According to LDA, Ga1 Hg2 In3 Se8 in C2, No. 5 (remark: doubtful: it includes the strain energy of another functional's geometry) has a formation energy per atom of -0.43 eV per atom.